Q: What does PET-MAD-S 1.6 (machine-learned potential) give for Cd5Be3Se6Te2 (space group R3m)?
A: The V/N is 26 Å3/atom.

Task: estimate the MS-B86bl result for rhombohedral Sn2Se3 (tin selenide) (space group R-3, #148).
Answer: N(E) within ~0.2 eV of EF 0.295 states/eV per atom

Task: estimate the WC result for tetragonal intermetallic Na3Mg4Y (space group P4/mmm, #123).
Answer: N(E) within ~0.2 eV of EF 0.689 states/eV per atom

Q: What does DFT-PBEsol give for cubic intermetallic Ni7Zn (space group Fm-3m, #225)?
A: The V/N is 11 Å3/atom.